Computed values

Task: estimate the HSE06 result for S substituting for O (3-fold site) in a sheet of MnTeMoO₆ (1 of 24 replaced) (remark: not the ground state; doubtful).
Answer: IP 6.8 eV

Task: estimate the HSE06 result for a neutral Bi monovacancy in YbBi₂O₄I (P4/mmm, No. 123) (32-atom supercell).
Answer: mean density of states in a window of roughly ±0.4 eV centred on EF 0.533 states/eV per atom

Q: What does LDA give for the (001) surface of K2Ag2GeS4 (Fddd) (10.4 Å film)?
A: The electron affinity (EA) is 3.3 eV.

Q: What does PBEsol give for Os substituting for Fe in Mn₃Fe₂Ge₃ (P6₃/mcm, No. 193) (1 of 8 replaced)?
A: The substitutional energy is 1.1 eV.

Q: What does rVV10 give for a neutral Te-on-Se antisite defect (site 3 of 8) in Hf₄ZrSe₈Te₂ (P3m1, No. 156) (45-atom supercell)?
A: The mean density of states in a window of roughly ±0.4 eV centred on EF is 0.230 states/eV per atom.

Task: estimate the TM result for ZrIrGa₂ (Cmcm, No. 63).
Answer: mean density of states in a window of roughly ±0.4 eV centred on EF 0.470 states/eV per atom

Q: What does r2SCAN give for the Sb₆S₂Te₇ (110) surface (C2/m, No. 12) (8.2 Å thick film)?
A: The surface formation energy is 0.2 J/m².

Task: estimate the HSE06 result for the (11-20) surface of Zr2N2S (P-3m1) (7.2 Å film).
Answer: surface formation energy 1.6 J/m²

Q: What does PET-OMat-S (machine-learned potential) give for the Ru₅Ir (101̄0) surface (P6̄2m, No. 189) (12.1 Å thick film)?
A: The surface formation energy is 3.3 J/m².

Task: estimate the MACE-MPA-0 (machine-learned potential) result for the CaNbRh₂ (110) surface (P4/mmm, No. 123) (6.7 Å thick film).
Answer: surface formation energy 1.1 J/m²

Q: What does r2SCAN give for Co substituting for Pt in Pt₃In₈Ga (Pm3̄m, No. 221) (1 of 6 replaced)?
A: The unit-cell parameter a is 6.415 Å, the average nearest-neighbor distance at the 8-coordinate dopant site is 2.666 Å and the relative change in mean atomic volume is -1.385 %.

Q: What does r2SCAN give for a slab cut parallel to the (101̄0) plane of RhPdAs (about 11 Å thick, orientation given in the ordered crystal's axes, with platinum in place of the outermost palladium)?
A: The mean density of states in a window of roughly ±0.2 eV centred on EF is 0.366 states/eV per atom.

Q: What does HSE12s give for the Mg₂BN₂Br (001) surface (C2/c, No. 15) (12.2 Å thick film)?
A: The IP is 6.7 eV.

Q: What does HSE06 give for Mo₈AlCdGe₂C₄ (Imm2, No. 44)?
A: The calculated energy band gap is 0.0 eV.

Task: estimate the PBEsol result for Ga substituting for Zn (next to 2 Cu and 10 Zn) in CuZn₈ (I4/mmm, No. 139) (1 of 24 replaced).
Answer: substitutional energy 0.1 eV

Task: estimate the PBEsol result for the (001) surface of GdVO3 (Pnma) (7.9 Å film) (remark: not the ground state).
Answer: mean NN distance 2.005 Å, slab thickness between the outermost nuclei 6.934 Å and shortest nearest-neighbor distance 1.892 Å